Calculated properties

Compound	Space group	System	Method	Remark	Result	measured
orthorhombic tridymite (silicon(IV) oxide)	C222₁, no. 20	-0.8% [100] uniaxial strain	BKS (force field)	-	lowest optical phonon at the zone centre (negative if imaginary) 41.22 cm⁻¹	-
ZnCdF₄	Cmmm, no. 65	at a pressure of 6 GPa	GW (G0W0 from PBE)	-	calculated smallest direct gap 6.175 eV	-
GaIn₃Sc₃N₇	R3m, no. 160	-	DFT-PBEsol	-	volume 12 Å³/atom	-
TaNSe	P2₁/c, no. 14	-1.6% [010] uniaxial strain	DFT-r2SCAN	-	density of states within about 0.4 eV of the Fermi level 0.122 states/eV per atom	-
ZnBa	Pm3̄m, no. 221	-	DFT-PBE	-	elastic Debye temperature 181.2 K	-
L11 NiCu	R-3m	-	DFT-PBEsol	-	lattice constant a 2.472 Å; lattice constant c 12.19 Å; density 9.438 g/cm³; mean distance to the nearest neighbour 2.472 Å	-
Al₂TaTi	I4/mmm, no. 139	-	RPBE	-	density of states within about 0.2 eV of the Fermi level 0.611 states/eV per atom; mean Fermi velocity 4.290 10⁵ m/s	-
cubic indium monophosphide	F4̄3m, no. 216	-	DFT-PBE	-	lattice constant a 5.965 Å; density 4.563 g/cm³; mean distance to the nearest neighbour 2.583 Å	a = 5.87 Å (300 K), density 4.79 g/cm³ (cubic)
thulium orthovanadate	I4₁/amd, no. 141	uniaxial strain ∥ [110]: +2%, transverse dimensions constant	DFT-PBE	doubtful: the gap is so narrow that the bands may be inverted	mean electron effective mass 7.24 m_e	-
Mo₂W	P3̄m1, no. 164	biaxial ε∥ = +1%, (0001) plane	optB88-vdW	-	volume 16 Å³/atom	-
V₂BiLaO₈	I4̄m2, no. 119	-	DFT-r2SCAN	-	hole mass (harmonic mean over directions) 1.579 m_e	-
TiNbCo6	P4/mmm	-	DFT (LDA)	-	density of states within about 0.2 eV of the Fermi level 1.084 states/eV per atom	-